Relaxed structures from a DFT study of C on Al's site next to a vacancy of Al in Al2O3 (R-3c)

They can include metastable forms and reference structures, such as a clean host or a free molecule. Learned potentials proposed many of the starting structures, and made any amorphous part.

A periodic cell (Al74CO114, charge -2), relaxed in HSEsol:
189
Lattice="4.73 10.9236 -4.3021 7.0951 -9.5581 -4.3021 -11.8251 -1.3654 -4.3021" pbc="T T T"
O -0.728 -1.476 -11.833
O 1.628 0.115 -11.814
O -0.923 1.373 -11.807
Al -0.026 0.017 -10.994
Al -2.43 1.383 -10.629
Al -0.012 -2.719 -10.52
Al 2.343 1.376 -10.504
O -1.618 -5.342 -9.691
O -3.812 -4.112 -9.68
O 0.909 -4.091 -9.702
O -1.649 -2.833 -9.689
O 3.072 -2.824 -9.654
O -4.017 -1.262 -9.672
O 0.705 -1.23 -9.681
O 5.452 -1.246 -9.676
O -1.476 0.045 -9.688
O 3.264 0.005 -9.673
O 5.441 1.245 -9.675
O 0.691 1.303 -9.667
O 3.088 2.847 -9.665
O -1.722 2.991 -9.682
O -3.645 4.09 -9.682
C -2.366 4.096 -9.707
O -1.732 5.206 -9.682
O -3.99 1.265 -9.638
O 0.897 4.105 -9.638
Al -4.755 -5.516 -8.877
Al -2.368 -1.352 -8.855
Al 0.02 -5.443 -8.836
Al 2.349 -1.37 -8.82
Al 7.1 -1.394 -8.836
Al 4.746 2.736 -8.832
Al -4.677 2.711 -8.749
Al -0.012 2.787 -8.749
Al -2.41 6.789 -8.749
Al -2.36 -4.096 -8.376
Al 2.498 -4.147 -8.353
Al -4.738 -0.02 -8.362
Al -0.008 0.02 -8.381
Al 4.724 0.003 -8.356
Al 9.457 -0.007 -8.376
Al 2.384 4.099 -8.362
Al -4.745 8.208 -8.362
Al -4.768 -8.163 -8.342
O -5.307 -6.687 -7.561
O 1.455 -5.468 -7.55
O 6.361 -2.625 -7.55
O -0.734 1.489 -7.57
O 8.685 3.841 -7.561
O -5.44 3.985 -7.57
O -0.925 6.813 -7.57
O -0.924 -9.562 -7.522
O -3.075 -8.314 -7.515
O -0.715 -6.715 -7.527
O -3.211 -5.436 -7.513
O -5.46 -4.216 -7.505
O -0.713 -4.2 -7.534
O -3.09 -2.623 -7.531
O 1.638 -2.613 -7.541
O -5.646 -1.378 -7.512
O -0.923 -1.36 -7.546
O 8.543 -1.381 -7.534
O 3.806 -1.334 -7.52
O -3.1 -0.128 -7.526
O 1.628 -0.093 -7.528
O 6.366 -0.121 -7.527
O 8.721 1.4 -7.513
O -5.451 1.461 -7.506
O 4.005 1.483 -7.522
O 1.458 2.742 -7.506
O 6.161 2.721 -7.515
O 4.014 3.992 -7.512
O -7.813 5.574 -7.546
O 1.658 5.572 -7.526
O -5.657 6.843 -7.526
O -3.106 8.084 -7.506
O 3.974 -4.127 -7.425
O -3.28 2.733 -7.408
O -0.73 3.985 -7.408
O -3.089 5.568 -7.408
Al -2.352 -6.827 -6.7
Al 2.366 -6.841 -6.66
Al -4.734 -2.761 -6.692
Al 0.016 -2.727 -6.709
Al 4.716 -2.727 -6.66
Al 9.454 -2.749 -6.709
Al -2.35 1.312 -6.683
Al -7.102 1.35 -6.682
Al 2.379 1.367 -6.682
Al 7.087 1.351 -6.7
Al -4.785 5.473 -6.682
Al 0.036 5.501 -6.682
Al 4.756 5.474 -6.692
Al -2.376 9.57 -6.682
Al 4.729 -5.462 -6.402
Al -2.366 4.096 -6.386
Al -4.715 -5.527 -6.327
Al 2.361 -9.571 -6.215
Al 0.018 -5.455 -6.214
Al -7.096 -1.39 -6.202
Al -2.371 -1.382 -6.218
Al 2.355 -1.358 -6.215
Al 7.09 -1.386 -6.214
Al -9.45 2.734 -6.215
Al -4.75 2.689 -6.163
Al 0.043 2.735 -6.163
Al 4.749 2.743 -6.202
Al 2.38 6.83 -6.217
Al -2.392 6.863 -6.163
O -1.648 2.616 -5.477
O -4.007 4.213 -5.476
O -1.444 5.458 -5.477
O 3.037 -8.131 -5.367
O 0.901 -6.824 -5.369
O 5.666 -6.832 -5.377
O -1.631 -5.578 -5.37
O 3.074 -5.589 -5.377
O 7.885 -5.593 -5.367
O -4.033 -4.031 -5.386
O 0.734 -3.976 -5.378
O 5.446 -3.966 -5.377
O -6.207 -2.784 -5.365
O -1.455 -2.742 -5.387
O 3.264 -2.663 -5.367
O -8.742 -1.48 -5.363
O -4.02 -1.505 -5.379
O 0.703 -1.461 -5.389
O 5.463 -1.467 -5.369
O -6.369 0.093 -5.371
O -1.644 0.102 -5.4
O 3.086 0.125 -5.373
O -3.823 1.342 -5.352
O -8.531 1.359 -5.373
O 0.923 1.361 -5.374
O 5.65 1.362 -5.363
O -6.38 2.614 -5.374
O 3.101 2.63 -5.371
O 0.747 4.211 -5.352
O 5.512 4.209 -5.365
O 3.311 5.464 -5.379
O 0.731 6.718 -5.4
O 5.505 6.716 -5.386
O 3.099 8.304 -5.387
O 0.912 9.532 -5.389
O -8.736 -4.006 -5.336
Al 4.694 -8.146 -4.575
Al -2.377 -4.106 -4.553
Al 2.422 -4.09 -4.575
Al 4.742 8.187 -4.553
Al -9.475 0.011 -4.53
Al -4.72 -0.012 -4.518
Al -0.028 0.008 -4.534
Al 4.725 -0.018 -4.53
Al 2.368 4.111 -4.518
Al -4.746 -2.747 -4.079
Al -0.006 -2.727 -4.074
Al -7.097 1.359 -4.054
Al 2.369 1.367 -4.054
Al -2.39 1.506 -4.051
Al -0.112 5.371 -4.051
Al 4.75 5.457 -4.079
Al 2.409 -6.811 -4.04
Al 4.72 -2.779 -4.04
O 3.712 -3.983 -3.259
O 1.648 -5.351 -3.203
O -0.916 -4.096 -3.228
O -3.093 -2.85 -3.244
O 1.581 -2.794 -3.211
O -5.466 -1.275 -3.226
O -0.739 -1.248 -3.232
O 4.005 -1.237 -3.213
O -3.289 -0.006 -3.239
O 1.44 0.007 -3.225
O -5.481 1.233 -3.218
O -0.725 1.263 -3.248
O 4.01 1.25 -3.22
O 1.67 2.83 -3.218
O 3.834 4.097 -3.226
O 1.647 5.348 -3.239
O -3.146 2.774 -3.123
O -0.832 4.082 -3.123
Al -2.379 -1.354 -2.407
Al 2.355 -1.354 -2.398
Al 0.009 2.739 -2.358
Al 2.412 -4.051 -2.024
Al -0.017 0.013 -1.912
O 0.914 -1.354 -1.068
O -1.656 -0.107 -1.076
O 0.727 1.462 -1.067
